Simulation summary

formula	symmetry	system	theory	remark	result
aqueous-phase [Y(C2H3O2)(H2O)6]2+	-	dodecahedral, singlet, ligand bound by 2 carboxyl O; ligand, in any protonation state: acetate	ωB97M-V/SMD//B3LYP-D4 with no outer waters	-	intrinsic atomic orbital charge on Y 1.50 e; intrinsic atomic orbital charge on the acetate ligand -0.58 e; mean intrinsic atomic orbital charge per water ligand 0.18 e; intrinsic atomic orbital charge on the most positive H 0.437 e
[Sn(C3H4N2)(OH)(H2O)2]+ in aqueous media	-	distorted seesaw, singlet, ligand bound by 1 ring N, protonated at ring N; ligand, in any protonation state: pyrazole	B3LYP-D4/C-PCM with no outer waters	-	bond length from Sn to the ligand's ring N 2.292 Å; bond length from Sn to hydroxide 2.086 Å; shortest bond length from Sn to water 2.531 Å; longest bond length from Sn to water 2.583 Å
non-crystalline InGaZnO4	-	O atom (bonded to 2 In, 1 Ga and 1 Zn; 2.75 Å from the defect) at an O vacancy holding one H (charge +1; as H on metal; the missing O was bonded to 2 In and 1 Ga; nearest metals Ga at 1.9 Å, In at 2.1 Å, In at 2.7 Å, In at 3.5 Å and In at 3.6 Å)	r²SCAN	such values missed their lab check; a learned potential made the glass	quadrupole coupling C_Q of ¹⁷O 2.45 MHz; field-gradient asymmetry η 0.41
4H-SiC	P63mc	interstitial Ti, 4H polytype, charge +1, spin 3/2, about C3v symmetry, nucleus: Ti with 6 C at 2.12 to 2.34 Å and 6 Si at 2.22 to 2.47 Å, part of the defect and with the most spin	PBEsol on HSE06 geometries	transition-metal guests' couplings missed their lab check; much of the isotropic part may be the PAW potential's error; the orbital term is left out, and may be large	isotropic ⁴⁷Ti hyperfine coupling a 13.2 MHz
C	Fd-3m	in tension along [100], other stresses relaxed	r²SCAN	-	volume change (at 1% tensile strain) 0.8 %; volume change (at 2.5% tensile strain) 2.1 %; volume change (at 5% tensile strain) 4.3 %; volume change (at 7.5% tensile strain) 6.6 %; volume change (at 10% tensile strain) 9.1 %; volume change (at 12.5% tensile strain) 11.5 %
(2×2)-O/Ru(0001) (0.25 ML, hcp hollow)	-	F atom (bonded to B, and to Ru of the surface) of intact adsorbed BF3, surface coverage 0.99 nm⁻²	r2SCAN ΔSCF on r2SCAN+rVV10 geometries	not checked against measurements	core-level F 1s binding-energy shift (relative to F bonded to B in gaseous BF3, after adding the adsorbate-free surface's work function) -4.70 eV; initial-state part of the F 1s shift (relative to F bonded to B in gaseous BF3, after adding the adsorbate-free surface's work function) -1.02 eV; final-state (screening) part of the F 1s shift (relative to F bonded to B in gaseous BF3, after adding the adsorbate-free surface's work function) -3.68 eV
Al	Fm-3m	step along [011] on the (100) surface, unreconstructed, one layer high, from the vicinal (11 -1 1) surface with terraces 15.6 Å wide	PBEsol	-	lowering of the step energy by relaxation (per period) 31 meV; number of missing neighbours per period (within 3.41 Å, beyond the terraces') 1; step period 2.84 Å; step height 2.01 Å
amorphous indium zinc oxide (In:Zn = 1:2) with self-trapped holes forming a peroxide defect of charge +2	-	within a few angstroms of a valence-band-edge oxygen atom, originally with zinc neighbors at 1.87, 1.90 and 1.92 Å, Fermi energy at the conduction band edge, with respect to the perfect film	HISS	a learned potential made the glass; not checked against measurements, and a related check on crystals missed; one site in one model	formation energy (charge +2) 3.30 eV